With GGA-PBEsol, we obtain for TiTaN2O (No. 69) a magnetic moment of 0.18 Bohr magnetons per atom. Calculations on Mg3Zn3S5Se (No. 156) (-0.75% uniaxial strain along [11-20]) with GGA-PBE yield a hole effective mass m_h* harmonically averaged over directions of 0.457 m₀, an energy difference ΔE with respect to the unstrained lattice of 0.299 meV/atom and a σ (uniaxial, tension positive) of -0.527 GPa. Calculations on CuGaSiO4 (No. 9) (+1% biaxial strain in the (001) plane) with r²SCAN yield a cell parameter a of 6.080 angstrom, a b of 10.50 angstrom, a c lattice constant of 5.660 angstrom, a calculated density of 4.685 g/cc, an average nearest-neighbor distance of 1.693 angstrom and a shortest center-to-vertex distance in the Si coordination polyhedron of 1.596 angstrom. Calculations on TlGaSeTe (No. 187) with PBE+D3(BJ) yield a ΔH_f of -0.22 eV/atom. Calculations on ZrSi5Ge6 (No. 25) with PET-OMAD-S (machine-learned potential) (remark: without LO-TO splitting) yield a maximum zone-center phonon frequency (no LO-TO splitting) of 386 cm-1. With r2SCAN+rVV10, we obtain for ordered Sn0.3Si0.7 (No. 160) (-2.4% biaxial strain in the (0001) plane) (remark: doubtful: the gap is so narrow that the bands may be crossed or inverted) a theoretical E_g (direct) of 0.629 eV. Calculations on ZnHgSeTe (No. 25) with GGA-PBEsol yield an atomic volume of 28.2 A^3/atom. Calculations on LiCaN (No. 62) (-2% biaxial strain in the (001) plane) with PET-OMat-S (machine-learned potential) yield an atomic volume of 14.0 A^3/atom. With MACE-MPA-0 (machine-learned potential), we obtain for SrPbTi2O6 (No. 25) a bulk modulus K of 80 GPa. With GGA-PBE, we obtain for ordered Ga0.5Al0.5N (No. 31) a cell parameter a of 3.174 angstrom, a b of 5.498 angstrom, a c lattice constant of 5.140 angstrom, a calculated density of 4.618 g/cc, an average nearest-neighbor distance of 1.917 angstrom and a shortest Ga nearest-neighbor distance of 1.956 angstrom. Calculations on InN (P-6m2) with GGA-PBE (remark: doubtful) yield a mean density of states in a window of roughly ±0.2 eV centred on E_F of 0.173 states/eV per atom. With GGA-PBE, we obtain for HfZr2VO8 (No. 25) a calculated density of 6.781 g/cc, an average nearest-neighbor distance of 2.032 angstrom, a cell parameter a of 3.552 angstrom, a b of 3.556 angstrom, a c lattice constant of 10.46 angstrom and an average distance from the V site to its 4 nearest neighbors of 1.986 angstrom. With revTPSS, we obtain for B1 RbBr (at 4 GPa) a hole effective mass m_h* harmonically averaged over directions of 1.158 m₀. Calculations on Hf4CN3 (No. 12) (+3% biaxial strain in the (001) plane, other dimensions held) with GGA-PBE yield an average nearest-neighbor distance of 2.289 angstrom, a shortest center-to-vertex distance in the C coordination polyhedron of 2.278 angstrom and a distance from carbon to the furthest atom in its first coordination sphere of 2.317 angstrom. With GGA-PBE, we obtain for Zn3SeTe2 (I-4m2) a hole effective mass m_h* harmonically averaged over directions of 0.197 m₀. With optB88-vdW, we obtain for Rb4ZrSe4 (No. 215) a theoretical E_g (direct) of 2.635 eV. Calculations on ordered InAs0.25Sb0.75 (No. 65) with r²SCAN yield a cell parameter a of 7.694 angstrom, a b of 14.39 angstrom, a c lattice constant of 3.765 angstrom, a calculated density of 7.164 g/cc and an average nearest-neighbor distance of 3.085 angstrom. Calculations on Ta4VN5 (No. 187) (+1.6% biaxial strain in the (0001) plane) with MACE-MPA-0 (machine-learned potential) yield an energy difference ΔE with respect to the unstrained lattice of 11.97 meV/atom and an average in-plane normal stress (+ tensile, − compressive) of 11.33 GPa. Calculations on Cu2ZnSnS4 (I-42m) (+1.5% uniaxial strain along [001], other dimensions held) with MACE-MPA-0 (machine-learned potential) yield an energy difference ΔE with respect to the unstrained lattice of 1.158 meV/atom and a σ (uniaxial, tension positive) of 1.205 GPa. Calculations on CrMoO6 (Amm2) (on the lattice of WMoO6) with revTPSS (remark: doubtful) yield a mean density of states in a window of roughly ±0.2 eV centred on E_F of 0.153 states/eV per atom. With PBE+D3(BJ), we obtain for WVS2Se2 (No. 156) (+1% biaxial strain in the (0001) plane) a cell parameter a of 3.247 angstrom, a c lattice constant of 12.14 angstrom, a calculated density of 6.843 g/cc, an average nearest-neighbor distance of 2.425 angstrom, a shortest center-to-vertex distance in the Se coordination polyhedron of 2.494 angstrom and a distance from selenium to the furthest atom in its first coordination sphere of 2.538 angstrom. With GGA-PBEsol, we obtain for PdPtSn2 (No. 31) a theoretical band gap E_g of 0.00 eV. With GGA-PBE, we obtain for La2ScInO6 (No. 14) (+2.25% shear strain between [010] and [001]) an average nearest-neighbor distance of 2.190 angstrom, a shortest center-to-vertex distance in the La coordination polyhedron of 2.379 angstrom and a distance from lanthanum to the furthest atom in its first coordination sphere of 3.047 angstrom. With GGA-PBE, we obtain for RbCuAlN2 (No. 115) a cell parameter a of 3.681 angstrom, a c lattice constant of 6.337 angstrom, a calculated density of 3.945 g/cc and an average nearest-neighbor distance of 2.197 angstrom.